Calculated properties

1. In₄Ga₃PAs₆ in P1, No. 1, neutral indium monovacancy (V_In) (site 1 of 4), pure-element reservoirs, 28-atom supercell: DFT (r2SCAN) formation energy 4.08 eV
2. (101̄1) Eu surface in P6₃/mmc, No. 194, slab thickness = 11.6 Å: DFT (r2SCAN) total magnetic moment per atom 8.07 μB per atom
3. (100) YMn₂B₂ surface in I4/mmm, No. 139, slab thickness = 3.4 Å: hybrid DFT (HSE06) calculated energy gap 0.00 eV
4. (010) Y₃Cu₄Zn₂ surface in C2/m, No. 12, slab thickness = 8.5 Å: DFT (r2SCAN) ⟨d_NN⟩ 2.590 Å, film thickness (nucleus to nucleus) 6.454 Å, shortest interatomic distance 2.372 Å
5. Ti₂TaMo₃ in P3m1, No. 156: DFT (r2SCAN) average DOS within approximately ±0.4 eV of the Fermi level 0.961 states/eV per atom
6. 4Hc-TaSe₂ in P6₃mc, No. 186: HSEsol average DOS within approximately ±0.4 eV of the Fermi level 0.549 states/eV per atom
7. Y₂RuNiGa₄ in Amm2, No. 38, tantalum atom occupying an yttrium lattice site (Ta_Y) (next to 10 Ga and 3 Ni), 1 out of 8: DFT (r2SCAN) energy of substitution 1.93 eV
8. W₂Sn₂S₇Se in Cm, No. 8, neutral sulfur monovacancy (V_S) (site 2 of 5), periodic cell with 36 atoms: hybrid DFT (HSE06) average DOS within approximately ±0.4 eV of the Fermi level 0.201 states/eV per atom
9. Ba₂In₇Al in C222, No. 21, lead atom occupying an indium lattice site (Pb_In) (site 1 of 5), 1 out of 21: DFT (r2SCAN) a 7.036 Å, unit cell dimension b 7.018 Å, unit cell dimension c 12.03 Å, mean dopant-site bond length (CN = 4) 3.065 Å, relative change in mean atomic volume 0.954 %
10. VW₂Si₆ in C222, No. 21: DFT (PBEsol) wavenumber of the lowest-lying optical phonon at the Brillouin zone centre (negative if imaginary) 151.1 cm⁻¹
11. (100) TaNb₂Si₂ surface in P4/mbm, No. 127, slab thickness = 13.4 Å: MS-B86bl (remark: doubtful: it includes the strain energy of another functional's geometry) surface energy 2.51 J m-2
12. CuNi₂In in Cmcm, No. 63: SevenNet-l3i5 (machine-learned potential) mean atomic volume 13.3 Å³ per atom